DFT results

* MgGaB4 [No. 71]: PBEsol density of states within about 0.2 eV of the Fermi level 0.184 states/eV per atom
* LaTlInAsSe4 [P2/m]: r2SCAN density of states within about 0.2 eV of the Fermi level 0.044 states/eV per atom
* Ru3Ni3Ge2Si2 [Cm], +1% biaxial strain in the (010) plane, other dimensions held: r2SCAN density of states within about 0.2 eV of the Fermi level 0.680 states/eV per atom, energy relative to the unstrained cell 3.163 meV/atom, mean in-plane stress, positive in tension 3.579 GPa
* Hf2AuNiCu2In2 [No. 115]: PBEsol density of states within about 0.2 eV of the Fermi level 0.227 states/eV per atom, shear modulus (Hill average) 50.02 GPa, Young's modulus (Hill average) 134.8 GPa, elastic constant C11 234.3 GPa, elastic constant C12 73.99 GPa, elastic constant C13 134.2 GPa
* SiGa [No. 119]: PBEsol density of states within about 0.2 eV of the Fermi level 0.444 states/eV per atom, mean Fermi velocity 11.47 10⁵ m/s
* Ti4RuAu [No. 123], +3.6% uniaxial strain along [001]: r2SCAN density of states within about 0.2 eV of the Fermi level 0.529 states/eV per atom, uniaxial stress, positive in tension 4.595 GPa
* Cu2Sn [No. 194]: LDA (VWN) density of states within about 0.2 eV of the Fermi level 0.302 states/eV per atom
* TiV3C3 [R3m], +3% biaxial strain in the (0001) plane: r2SCAN density of states within about 0.2 eV of the Fermi level 0.655 states/eV per atom, energy relative to the unstrained cell 22.48 meV/atom, mean in-plane stress, positive in tension 11.64 GPa
* V6CrRu [No. 65], at 10 GPa: BEEF-vdW density of states within about 0.2 eV of the Fermi level 1.027 states/eV per atom
* AgAu2InSn2 [P-4m2]: PBEsol density of states within about 0.2 eV of the Fermi level 0.329 states/eV per atom
* MnAl [No. 221], +0.8% biaxial strain in the (001) plane: HSE06 density of states within about 0.2 eV of the Fermi level 0.314 states/eV per atom, spin polarisation near the Fermi level -55.33 %, largest spin moment on one atom 3.908 μB; vs experiment: unstrained MnAl (τ, P4/mmm): ordered moment 1.94 μB (for Mn)
* Ca2PtNi3P4 [No. 115]: LDA density of states within about 0.2 eV of the Fermi level 0.519 states/eV per atom
* SrCaIrPtSn4 [No. 38], -0.5% biaxial strain in the (001) plane: r2SCAN density of states within about 0.2 eV of the Fermi level 0.372 states/eV per atom, energy relative to the unstrained cell 0.611 meV/atom, mean in-plane stress, positive in tension -0.881 GPa
* Cu2HgSnS3Te [No. 8]: optB88-vdW (remark: doubtful: the average over energy may be far from the value at the Fermi level itself, and can even change the other way) density of states within about 0.2 eV of the Fermi level 0.043 states/eV per atom
* Cr2FeGaN [No. 123], -1.2% biaxial strain in the (001) plane: rMS-RPBEl density of states within about 0.2 eV of the Fermi level 0.600 states/eV per atom, spin polarisation near the Fermi level -29.20 %, largest spin moment on one atom 1.712 μB
* BaAgInGa2 [No. 44]: vdW-DF density of states within about 0.2 eV of the Fermi level 0.398 states/eV per atom